We ran DFT-r2SCAN on the (100) surface of rock-salt HfN (Fm-3m) and found that its work function is 2.11 eV. When HfN (Fm-3m) is measured, the work function is 3.7 eV.

We ran r2SCAN+rVV10 on BiRhS (P213) and found that its net moment is 0.00 μB/atom.